| Compound | Space group | Functional | Minimum nearest-neighbour distance [Å] |
|---|---|---|---|
| monoclinic Ca2SiO4 | C2/c, no. 15 | HSE06 | 1.628 |